| crystal | case | theory | remark | number of s electrons gained within the atom's sphere on introducing the defect |
|---|---|---|---|---|
| Ga₂O₃ (amorphous) | Ga atom (with a share of the trapped electrons; neighbours O at 1.90, 1.91, 1.93 and 2.21 Å; nearest metal Ga at 2.48 Å; 1.76 Å from the defect) at an O vacancy with one H 2.6 Å away (charge -1; as H on metal; the missing O was bonded to 4 Ga; the metals nearest to the vacant site are Ga at 1.5 Å, Ga at 1.8 Å, Ga at 2.3 Å, Ga at 2.3 Å and Ga at 3.3 Å) | r²SCAN | a learned potential made the glass; metals trap two of the electrons | 0.09 |